When a Si dangling bond with three N back-bonds plus an added Br atom near the interface between Si<sub>3</sub>N<sub>4</sub> and the polar faces of GaN (1.0 Å deep in a-Si<sub>3</sub>N<sub>4</sub> on N-face GaN (000-1), interface 2) is calculated with HSE06 (remark: one site in one model; the defect moves or rebonds away from this site), the net spin moment (charge state 0) is 0.00 μB, the length of the Br atom's shortest bond, to Si (charge state 0) is 2.192 Å and the intrinsic atomic orbital (IAO) charge of the Br atom (charge state 0) is -0.16 e. We ran r2SCAN on an extra Ge atom in hydrogenated amorphous silicon carbide (SiC:H) with 42% H (charge 0, mean over cells) (remark: the glass is a bond-switching model) and found that its net spin moment (at the start of migration) is 0.0 μB, its distance from Ge to its nearest atom (at the start of migration) is 1.67 Å and its strain energy of the glass (at the start of migration) is 6.20 eV. We ran HSE06 on a dangling bond on an O bonded to a single Ge, near the interface of GeO<sub>2</sub> on Ge(110) (1.6 Å into the a-GeO<sub>2</sub> from interface 1) (remark: one site in one model; the defect moves or rebonds away from this site) and found that its net spin moment (charge state +1) is 0.00 μB, its length of the O atom's shortest bond, to Ge (charge state +1) is 1.764 Å and its intrinsic atomic orbital (IAO) charge of the O atom (charge state +1) is -0.83 e. We ran HSE06 on O interstitial near the amorphous HfO<sub>2</sub>/amorphous In<sub>2</sub>O<sub>3</sub> interface (in a-In<sub>2</sub>O<sub>3</sub>, 1.0 Å from interface 1, bonded to 1 Hf + 2 In for q = +2 and 2 Hf + 2 In for q = -2) (remark: one site in one model; the defect moves or rebonds away from this site; its depth differs with its charge) and found that its net spin moment (charge state -2) is 0.00 μB, its length of the O atom's shortest bond, to In (charge state -2) is 2.169 Å and its intrinsic atomic orbital (IAO) charge of the O atom (charge state -2) is -0.81 e. We ran HSE06 on a Si dangling bond with three N back-bonds plus an added F atom near the interface between Si<sub>3</sub>N<sub>4</sub> and the polar faces of Al<sub>0.25</sub>Ga<sub>0.75</sub>N (1.0 Å deep in a-Si<sub>3</sub>N<sub>4</sub> on N-face Al<sub>0.25</sub>Ga<sub>0.75</sub>N (000-1), interface 2) (remark: one site in one model) and found that its net spin moment (charge state +2) is 0.00 μB, its length of the F atom's shortest bond, to Si (charge state +2) is 1.603 Å and its intrinsic atomic orbital (IAO) charge of the F atom (charge state +2) is -0.52 e. We ran HSE06 on O-deficient site (V_O) with added H close to the a-Al<sub>2</sub>O<sub>3</sub>/a-SiO<sub>2</sub> interface (2.1 Å into the a-Al<sub>2</sub>O<sub>3</sub> from interface 1) (remark: one site in one model; the passivant doesn't stay bonded at the defect; its depth differs with its charge) and found that its net spin moment (charge state +2) is 1 μB, its length of the H atom's shortest bond, to O (charge state +2) is 0.975 Å, its intrinsic atomic orbital (IAO) charge of the H atom (charge state +2) is 0.40 e and its largest Hirshfeld spin of one atom, on Al (charge state +2) is 0.27 μB. When O interstitial near the amorphous ZrO<sub>2</sub>/amorphous Al<sub>2</sub>O<sub>3</sub> interface (2.7 Å into amorphous Al<sub>2</sub>O<sub>3</sub> from interface 1, bonded to 1 Al + 1 O at charge +2 and to 2 Al + 1 Zr at charge -2) is calculated with HSE06 (remark: one site in one model), the net spin moment (charge state 0) is 0.00 μB, the length of the O atom's shortest bond, to O (charge state 0) is 1.433 Å and the intrinsic atomic orbital (IAO) charge of the O atom (charge state 0) is -0.45 e. We ran HSE06 on V_N + H near the Al<sub>2</sub>SiO<sub>5</sub>/GaN(0001) interface (interface 2 (Al<sub>2</sub>SiO<sub>5</sub> on N-polar GaN(000-1)), 0.8 Å into the GaN) (remark: one site in one model; the passivant doesn't stay bonded at the defect; its depth differs with its charge) and found that its net spin moment (charge state +2) is 0.00 μB, its length of the H atom's shortest bond, to O (charge state +2) is 1.008 Å and its intrinsic atomic orbital (IAO) charge of the H atom (charge state +2) is 0.40 e. We ran HSE06 on interstitial O near the interface of Hf0.5Zr0.5O2/SiO2 on Si(001) (1.9 Å into the amorphous Hf0.5Zr0.5O2 from interface 3, the second interface of SiO2 with Hf0.5Zr0.5O2, bonded to 1 Hf + 1 O + 1 Zr at charge 0, bonded to 1 Hf + 1 Zr at charge -2) (remark: one site in one model) and found that its net spin moment (charge state 0) is 0.00 μB, its length of the O atom's shortest bond, to O (charge state 0) is 1.453 Å and its intrinsic atomic orbital (IAO) charge of the O atom (charge state 0) is -0.40 e. We ran HSE06 on an N vacancy with added H and F near the interface of Al2O3 on GaN(0001) (1.5 Å into the GaN from interface 1, the Ga face, (0001), of GaN against Al2O3) (remark: one site in one model; its depth differs with its charge) and found that its net spin moment (charge state +2) is 1 μB and its largest Hirshfeld spin of one atom, on Ga (charge state +2) is 0.26 μB. We ran HSE06 on P vacancy near the interface of coherently strained In<sub>0.5</sub>Ga<sub>0.5</sub>As on InP(001) (depth 5.2 Å in InP from interface 1, 4 In nearest neighbours) (remark: one site in one model) and found that its net spin moment (charge state +1) is 0.00 μB and its shortest distance across the vacancy, In-In (charge state +1) is 3.29 Å. We ran HSE06 on O-site N with added H close to the a-Al<sub>2</sub>O<sub>3</sub>/a-InGaZnO<sub>4</sub> interface (2.5 Å into the a-InGaZnO<sub>4</sub> from interface 1) (remark: one site in one model; the passivant doesn't stay bonded at the defect) and found that its net spin moment (charge state +6) is 0.00 μB. When a Si vacancy near the interface of SiO2 on relaxed Si0.5Ge0.5(001) (1.8 Å into the Si0.5Ge0.5 from interface 2, at a site bonded to 1 Ge + 1 O + 2 Si) is calculated with HSE06 (remark: one site in one model), the net spin moment (charge state -2) is 0.00 μB and the shortest distance across the vacancy, O-Si (charge state -2) is 1.70 Å. We ran HSE06 on V_N + H near the Al<sub>2</sub>O<sub>3</sub>/Al<sub>0.25</sub>Ga<sub>0.75</sub>N(0001) interface (interface 1 (Al<sub>2</sub>O<sub>3</sub> on Ga-polar Al<sub>0.25</sub>Ga<sub>0.75</sub>N(0001)), 1.5 Å into the Al<sub>0.25</sub>Ga<sub>0.75</sub>N) (remark: one site in one model; the passivant doesn't stay bonded at the defect; its depth differs with its charge) and found that its net spin moment (charge state +4) is 0.00 μB, its length of the H atom's shortest bond, to O (charge state +4) is 0.994 Å and its intrinsic atomic orbital (IAO) charge of the H atom (charge state +4) is 0.37 e. When substitutional Ga on an Hf site near the amorphous HfO<sub>2</sub>/amorphous InGaZn<sub>4</sub>O<sub>7</sub> interface (site in the amorphous HfO<sub>2</sub> film, 2.1 Å off interface 2, CN = 8 (O)) is calculated with HSE06 (remark: one site in one model), the net spin moment (charge state +1) is 0.00 μB, the length of the Ga atom's shortest bond, to O (charge state +1) is 1.927 Å and the intrinsic atomic orbital (IAO) charge of the Ga atom (charge state +1) is 0.98 e. We ran HSE06 on N on O's site near the interface of amorphous Al2O3 on amorphous InGa3Zn2O8 (6.3 Å into the amorphous InGa3Zn2O8 from interface 1, at a site bonded to 1 Ga + 2 In + 1 Zn) (remark: one site in one model) and found that its net spin moment (charge state +3) is 0.00 μB, its length of the N atom's shortest bond, to O (charge state +3) is 1.412 Å and its intrinsic atomic orbital (IAO) charge of the N atom (charge state +3) is -0.20 e.